Computed values

With r2SCAN+rVV10, we obtain for the etch step (*Si)2(*SiH)SiH + I(g) → (*Si)2(*SiH)Si• + HI(g) (I• taking H) on H-terminated Si(100)-(2×1) (one H per dimer atom) (1.18 nm² supercell) (remark: without the halogen atom's spin-orbit coupling) a ZPVE term in ΔEr (sep. reactants → sep. products) of -0.07 eV.
With r2SCAN+rVV10, we obtain for the reaction H* + Br* → HBr(g) (recombinative desorption) at the two atoms of one dimer (Si-H and Ge-Br) on Si(001)-(2×1), bare except at the reaction site (surface cell area 2.36 nm²) a zero-point energy correction to the reaction energy to the separated products of -0.09 eV.